Computed values

Calculations on SnAg$_{2}$MgTe$_{4}$ (I$\bar{4}$) (ε_[100] = -1.2%, uniaxial) with GGA-PBEsol yield a strain energy per atom of 0.320 meV per atom and a longitudinal stress in uniaxial tension (+) or compression (−) of -0.253 GPa.

Calculations on FeSi (iron monosilicide) (Pm$\bar{3}$m) ((110) biaxial strain, ε = +2%) with TPSS yield a strain energy per atom of 10.75 meV per atom and a mean biaxial stress (tension positive) of 8.203 GPa.

With PET-OMat-S (machine-learned potential), we obtain for HfZrIn (P4/nmm) (-2.4% biaxial strain in the (110) plane) a strain energy per atom of 18.95 meV per atom and a mean biaxial stress (tension positive) of -5.669 GPa.

With PBEsol+D3(BJ), we obtain for Sn4SiGe3 (Cm) (-0.5% uniaxial strain along [001]) a strain energy per atom of 0.184 meV per atom and a longitudinal stress in uniaxial tension (+) or compression (−) of -0.454 GPa.

With PET-OMat-S (machine-learned potential), we obtain for ferroelectric orthorhombic zirconium dioxide ((010) biaxial strain, ε = -1%) a strain energy per atom of 2.615 meV per atom and a mean biaxial stress (tension positive) of -3.655 GPa.

Calculations on ordered Ta$_{0.5}$Nb$_{0.5}$As$_{2}$ (Cm) (ε = +3% along [001], all other strain components zero) with HISS+SOC yield a strain energy per atom of 14.80 meV per atom and a longitudinal stress in uniaxial tension (+) or compression (−) of 8.635 GPa.

With LAK, we obtain for zincblende magnesium telluride (ε_[001] = -1%, uniaxial) a strain energy per atom of 0.272 meV per atom and a longitudinal stress in uniaxial tension (+) or compression (−) of -0.246 GPa.

With r²SCAN, we obtain for BaSbO$_{3}$ (R$\bar{3}$) ((11$\bar{2}$0) biaxial strain, ε = -0.75%) a strain energy per atom of 1.013 meV per atom and a mean biaxial stress (tension positive) of -1.565 GPa.

Calculations on ZrHf$_{3}$CN$_{3}$ (Pm$\bar{3}$m) ((110) biaxial strain, ε = +0.8%) with PET-OMat-S (machine-learned potential) yield a strain energy per atom of 2.308 meV per atom and a mean biaxial stress (tension positive) of 3.801 GPa.

Calculations on lithium niobate-type zinc metagermanate (ε_[11$\bar{2}$0] = -1%, uniaxial) with GGA-PBEsol yield a strain energy per atom of 0.916 meV per atom and a longitudinal stress in uniaxial tension (+) or compression (−) of -3.066 GPa.

Calculations on InSc$_{2}$N$_{3}$ (P$\bar{3}$m1) ((0001) biaxial strain, ε = -1.2%) with LAK yield a strain energy per atom of 5.469 meV per atom and a mean biaxial stress (tension positive) of -5.588 GPa.

Calculations on NbAs$_{2}$ (niobium diarsenide) (C2/m) ((100) biaxial strain, ε = -3%) with N12 yield a strain energy per atom of 31.10 meV per atom and a mean biaxial stress (tension positive) of -9.741 GPa.